When a sheet of WMoS4 is calculated with TPSS, the VBM depth below vacuum is 5.88 eV.

We ran HSEsol on an isolated sheet of AsSbSeTe2 (at the lattice parameters of ScSbSeTe2) (remark: doubtful: the step to a band edge, which was taken from another method's bands, may not hold here) and found that its VBM depth below vacuum is 6.03 eV.

We ran HSE06@PBE on an isolated sheet of Ga5AlSe6 (-1.5% equibiaxial in-plane strain) (remark: doubtful) and found that its VBM depth below vacuum is 6.31 eV.

We ran PBEsol on an isolated sheet of ordered Sn0.5Ge0.5Se (remark: doubtful) and found that its VBM depth below vacuum is 4.54 eV.

We ran revPBE on an isolated sheet of SnZrS4 and found that its VBM depth below vacuum is 6.57 eV.

We ran PBEsol+D3(BJ) on an isolated sheet of As2Te3 (uniaxial strain εxx = +1.5%, x ∥ shortest lattice vector) and found that its VBM depth below vacuum is 4.82 eV.

We ran HSE06@PBE on an isolated sheet of ordered Sn0.5Ge0.5Se2 and found that its VBM depth below vacuum is 6.26 eV.

When a sheet of GeSb2Se2Te2 (+1.2% biaxial strain in its plane) is calculated with LDA (remark: doubtful), the VBM depth below vacuum is 5.99 eV.

We ran PBE on an isolated sheet of ordered Mo0.5W0.5Te2 (-1.5% equibiaxial in-plane strain) and found that its VBM depth below vacuum is 4.66 eV.

When an isolated sheet of BiSbSeTe2 (uniaxial strain of +4.5% in the sheet plane, transverse to the shortest primitive vector, no Poisson relaxation) is calculated with PBE0@PBE, the VBM depth below vacuum is 5.83 eV.

We ran r2SCAN on an isolated sheet of ordered MoSe0.5S1.5 (uniaxial strain εxx = +1.6%, x ∥ shortest lattice vector) and found that its VBM depth below vacuum is 5.94 eV.

When a sheet of Hf3Se5Te is calculated with HSE06@PBE, the VBM depth below vacuum is 5.71 eV.

We ran HSE06@PBE on an isolated sheet of GaTe and found that its VBM depth below vacuum is 5.65 eV.

When an isolated sheet of Sn2HfSSe5 (+1.5% equibiaxial in-plane strain) is calculated with r2SCAN, the VBM depth below vacuum is 6.42 eV.

When a sheet of WMoO6 is calculated with PBEsol (remark: doubtful), the VBM depth below vacuum is 8.74 eV.

We ran PBE on an isolated sheet of PbO (-1% equibiaxial in-plane strain) and found that its VBM depth below vacuum is 4.57 eV.

When an isolated sheet of ordered WS0.5Se1.5 is calculated with HSE06@PBE (remark: doubtful), the VBM depth below vacuum is 5.53 eV.

We ran SCAN on a sheet of MnNi2Cl6 and found that its VBM depth below vacuum is 6.68 eV.

We ran HSE06@PBE on an isolated sheet of HfNBr and found that its VBM depth below vacuum is 6.85 eV.

When an isolated sheet of ordered VS1.5Se0.5 (+4% equibiaxial in-plane strain) is calculated with r2SCAN+rVV10 (remark: doubtful), the VBM depth below vacuum is 6.02 eV.

We ran WC on an isolated sheet of GaS (-1.2% equibiaxial in-plane strain) and found that its VBM depth below vacuum is 6.28 eV.

We ran PBE+D3 on an isolated sheet of P and found that its VBM depth below vacuum is 5.02 eV.

We ran SCAN on an isolated sheet of CdSnSSe (+1.6% equibiaxial in-plane strain) (remark: doubtful) and found that its VBM depth below vacuum is 4.56 eV.

We ran HSE06 on an isolated sheet of NaSbBr4 and found that its VBM depth below vacuum is 7.23 eV.